First-principles data

With PBEsol, we obtain for tetragonal CsKH₂F₄ in No. 97 (remark: doubtful: the cell and its end members may not have kept one structure) a ΔH_mix relative to KHF₂ (I4/mcm) and CsHF₂ (I4/mcm) of 23.07 meV per atom.